Calculated properties

Ruddlesden-Popper barium orthostannate (space group I4/mmm, No. 139), +3% uniaxial deformation along [100] by GGA-PBEsol (remark: without LO-TO splitting) -> ω_max(Γ) 618 cm^-1
10H-ZnS (space group P63mc), +1.5% biaxial strain in the (11-20) plane by MACE-MPA-0 (machine-learned potential) -> total energy per atom referenced to zero strain 3.510 meV per atom, average in-plane stress (tensile positive) 1.855 GPa
hexagonal IrPdGe (space group P63mc, No. 186) by HISS -> calculated electronic band gap 0.0 eV
Rb4NbO4 (space group C2/m) by r²SCAN+rVV10 -> density of states N(E) averaged over approximately EF ± 0.2 eV 0.570 states/eV per atom
tetragonal ZrHfN2O (space group I4mm, No. 107) by PBEsol on HSE06 bands + SOC -> μh,ab (300 K) 110.3 cm²/(V s), μh along c at 300 K 0.549 cm²/(V s), μh along the stress axis at 300 K 110.3 cm²/(V s), μp (⊥ stress, avg., 300 K) 55.40 cm²/(V s)
rhombohedral LuLiSiCO6 (space group R3, No. 146) by LDA -> volume per atom 11 A^3/atom
LaYCu2S4 (space group P-3m1), -0.75% biaxial strain in the (11-20) plane by r²SCAN -> total energy per atom referenced to zero strain 1.083 meV per atom, average in-plane stress (tensile positive) -0.839 GPa
tetragonal Zr3Mg (space group I4/mmm, No. 139), -0.75% (001) biaxial strain by HSE -> calculated electronic band gap 0.0 eV